Simulation summary

crystal & symmetry & system & theory & remark & result \\
\hline
La2Pt4AlGe3 & P-4m2 & Y substituting for La, 1 in 8 & HSE06 & doubtful: the cells may differ in a second way, such as a distortion that only some of them made, so their differences needn't come from the stated change & density of states N(E) averaged over approximately EF ± 0.4 eV 0.392 states/eV per atom \\
Ni2CuTe4S2 & Cm & - & r²SCAN+D3(BJ) & - & cell volume per atom 20 Å3/atom \\
Cd2Zn3Se5 & I-4m2 & (100) surface, 6.1 Å film & PET-MAD-S 1.6+D3(BJ) (machine-learned potential) & - & surface energy per unit area 0.6 J m-2 \\
Na3NbS2Se2 & Fmm2 & P on the Se site (P_Se), 1 out of 8 & HSE06 & - & substitution energy 2.7 eV \\